With r2SCAN meta-GGA, we obtain for BaMg2NiGa (P4/mmm) a quadrupole coupling size (Mg) of 17.4 MHz, a highest NQR line (Mg) of 5.15 MHz, a field gradient Vzz (Ni) of 0.65 ×10²¹ V/m², a field gradient's asymmetry (Ni) of 0.00, a quadrupole coupling size (Ni) of 2.56 MHz and a highest NQR line (Ni) of 1.28 MHz.
With r2SCAN meta-GGA, we obtain for AuGaNi (Cmcm, no. 63) a quadrupole coupling size (Au) of 187 MHz and a highest NQR line (Au) of 94.4 MHz.